Simulation summary

According to DFT (r2SCAN), a freestanding (111) thin film (t = 0.76 nm) of CoSi (cobalt monosilicide) (P2₁3, #198) (12 atomic layers, unlike faces with the top one Co-terminated and cut 0.71 Å above the next Si layer, with 3 Cl atoms/nm² adsorbed in an ordered layer on the top face) (remark: magnetic here, unlike the bulk, perhaps spuriously) has a z(Cl) − z(highest film atom) of 1.68 angstrom, a minimum distance between adsorbed Cl and its nearest Si neighbor of 2.23 angstrom and a minimum distance between adsorbed Cl and its nearest Co neighbor of 2.36 angstrom.